LAK + Landauer transport gives the NiAl(110)/N/NiAl(110) sandwich (CsCl-type NiAl, 3.4 N atoms per nm²) (listed from the bottom up, close-packed rows parallel) (remark: the same calculation in r2SCAN missed its lab check on sharp joins of pure metals; an idealized interface) a specific resistance of 0.713 fΩ m², a mean electron reflection probability of 42.2 % and a Landauer conductance per area of 0.5920 ×10¹⁵ S/m². r2SCAN meta-GGA predicts that an In atom (bonded to 5 O; 2.68 Å from the defect) at an O vacancy holding two H (charge +2; as one H on metal and a hydroxyl; the missing O was bonded to 1 In, 1 Ga and 1 Zn; nearest metals Zn at 1.9 Å, In at 2.1 Å, Ga at 2.7 Å, Zn at 3.4 Å and Zn at 3.4 Å) in low-density non-crystalline InGaZnO4 (mass density 5.53 g/cm³) (remark: such values missed their lab check, which had only other elements; a learned potential made the glass) has a quadrupole coupling C_Q of ¹¹⁵In of 386 MHz and a field-gradient asymmetry η of 0.59. optB88-vdW//r2SCAN+rVV10 predicts that the reaction N-H* + HfCp(NMe2)3 → N-Hf(C5H5)(NMe2)2* + HNMe2 (HfCp(NMe2)3 = (cyclopentadienyl)tris(dimethylamido)hafnium) on AlN(0001) with θ(NH2) = 0.75 and θ(NH3) = 0.25 per top-layer Al atom (1.00 nm² cell) (remark: r2SCAN+rVV10 missed its lab check on barriers; the polar slab has an unscreened field; the product isn't quite the equation's) has an activation barrier (from the adsorbed state) of 2.20 eV and a transition-state energy (relative to the separated reactants) of 1.21 eV. ωB97M-V//r2SCAN+rVV10 gives the reaction AcOH → OAc* + H* (by O-H scission; AcOH = acetic acid) on amorphous MoO3, OH coverage 4.1 nm⁻² (native MoOx model) (1.46 nm² cell) (remark: r2SCAN+rVV10 missed its lab check on barriers; a lower path may exist; one patch of a glass that a learned potential made) an activation barrier (from the adsorbed state) of 0.63 eV and a transition-state energy (relative to the separated reactants) of -0.37 eV. r2SCAN+rVV10 on rescaled rev-vdW-DF2 geometries gives P_Si in NiSi(010) (Ni/Si-terminated, site depth 5.0 Å) (axes b < a < c) (remark: the same calculation in rev-vdW-DF2 missed its lab check on pure metals) a substitution energy (P taken from gaseous PH3 minus 3/2 H2, Si returned to solid Si) of -0.07 eV. ωB97M-V//r2SCAN+rVV10 gives tetrakis(dimethylamido)hafnium adsorbed on a full inhibitor layer of butylphosphonic acid (bound by BuPO3H2 + OH* → PC4H10O3* + H2O; 3.3 per nm²) on amorphous HfO2 with 6.7 OH/nm² (1.19 nm² cell) (remark: not checked against measurements; one patch of a glass that a learned potential made) a molecular adsorption energy (negative if bound) of -0.87 eV. DD-PBE0 on HSE06 geometries gives the H_i defect in β-SiC (3C polytype, charge 0, spin 1/2, about Cs symmetry, nucleus: C with 4 Si at 1.89 Å, 5.11 Å from the atom with the most spin) (remark: this charge is never the stable one; the cell is far too small for this state) an isotropic ¹³C hyperfine coupling a of 20.1 MHz, an axial ¹³C hyperfine coupling b (A∥ = a + 2b) of 0.05 MHz and a net spin on the atom (in its Voronoi cell) of 0.003 electrons. RPBE//rev-vdW-DF2 predicts that CH3C(CH)NC(CH3)O on the (111) surface of copper (remark: the same calculation in rev-vdW-DF2 missed its lab check) has a formation energy (against CH4(g), NH3(g), H2O(g) and H2(g)) of 7.66 eV. r2SCAN on r2SCAN+rVV10 geometries predicts that a surface Ir atom (bonded to 9 Ir, and to As of the adsorbate; 0.1 Å above the adsorbate-free surface's top heavy atom) beside reacted AsH3 (split into As (on Ir) and 3 × H (on Ir)) on bare Ir(111) slab (coverage 0.98 per nm²) (remark: other products may be lower) has a Bader charge of Ir (ground state) of -0.14 e and a Bader charge of Ir (with the core hole, counting its charge) of -0.29 e. r2SCAN meta-GGA gives interstitially incorporated Ru in amorphous Al3O3N (charge +3, mean over cells' lowest sites) (remark: this method missed its lab check; a learned potential made the glass) a distance from Ru to its nearest atom of 1.92 Å. DFT-LDA predicts that defect-pyrochlore CdTiO3 (stress-free) (remark: not checked against measurements; the defect-pyrochlore cell is probably only metastable; the defect-pyrochlore cell's phonons weren't tested) has an energy relative to the perovskite phase of 1558.7 meV per formula unit. r2SCAN ΔSCF gives a Ga atom (with a share of the trapped electrons; neighbours O at 1.80, 1.88 and 1.90 Å; nearest metal Zn at 2.56 Å; 1.65 Å from the defect) at an O vacancy (charge 0; the missing O was bonded to 1 Ga and 3 Zn; nearest metals Zn at 1.5 Å, Ga at 1.7 Å, Zn at 1.8 Å, Zn at 2.5 Å and Ga at 3.3 Å) in amorphous gallium-zinc oxide (1:1 Ga:Zn) (remark: not checked against measurements; a learned potential made the glass) a core-level Ga 2p binding-energy shift (relative to its element's mean in the defect-free film) of -0.54 eV.